[rVV10] C20H20S2 (No. 2): lowest optical phonon at the zone centre (negative if imaginary) = 46.46 cm⁻¹